{"compound": "2H-MoTe2", "method": "r2SCAN+rVV10", "barrier to sliding [meV/Å²]": 3.79, "barrier to sliding, at the harder gap if there are two [meV/Å²]": 3.79}
{"compound": "InBiSe3", "space_group": "P321, #150", "method": "r2SCAN+rVV10", "barrier to sliding [meV/Å²]": 0.60, "barrier to sliding, at the harder gap if there are two [meV/Å²]": 0.64}